Simulation summary

Calculations on Zn3MgHg2Se6 in P1 (P1 order with 43% unlike pairs) with GGA-PBE yield an energy relative to the P1 order with 50% unlike pairs of -0.593 meV/atom.